First-principles data

When rutile VO2 (space group P42/mnm) is calculated with LDA, the N(E) within ~0.2 eV of EF is 0.767 states/eV per atom, the maximum spin magnetic moment on a single atom is 0.000 μ_B and the DOS spin polarization near EF is 38.37 %.